DFT results

Compound	Symmetry	Method	Elastic Debye temperature [K]
Ga2Al2Sb3As	R3m	PET-MAD-S 1.6 (machine-learned potential)	281.8